Simulation summary

r2SCAN+rVV10 predicts that a single adatom of Hf at a step of type A (square microfacet) on Rh(111) (remark: this method missed its lab check on metal adatoms; the slab's magnetism may be an artefact) has a ΔE_ads at the bottom of the step, from the free atom (negative for exothermic adsorption) of -9.102 eV.